Computed values

crystal; space group; system; functional; density of states within about 0.4 eV of the Fermi level [states/eV per atom]
IrCuAl2; Cmme; Pb substituting for Ir, 25% Pb; MVS; 0.241
Mo4Cr; I4/m; neutral Mo vacancy, 25-atom cell; r²SCAN+SOC; 0.663